{"compound": "TaMo3S8", "space_group": "No. 44", "system": "+0.5% uniaxial strain along [010]", "method": "PBE+D3(BJ)", "density of states within about 0.4 eV of the Fermi level [states/eV per atom]": 0.230, "energy relative to the unstrained cell [meV/atom]": 0.024, "uniaxial stress, positive in tension [GPa]": 0.337}
{"compound": "KLiHI", "space_group": "No. 99", "system": "+1.5% biaxial strain in the (100) plane", "method": "PBE", "lattice constant c [Å]": 7.076, "density [g/cm³]": 2.485, "mean distance to the nearest neighbour [Å]": 2.418, "shortest distance from K to its first shell of neighbours [Å]": 2.943, "longest distance from K to its first shell of neighbours [Å]": 2.943, "strain normal to the (100) plane [%]": -0.215}
{"compound": "BaSc2HfO6", "space_group": "No. 155", "method": "PBE", "volume [Å³/atom]": 13.6}
{"compound": "Ba3ZrTi2O9", "space_group": "Cmmm", "system": "+3% uniaxial strain along [100]", "method": "MACE-MPA-0+D3(BJ) (machine-learned potential)", "energy relative to the unstrained cell [meV/atom]": 9.143, "uniaxial stress, positive in tension [GPa]": 7.057}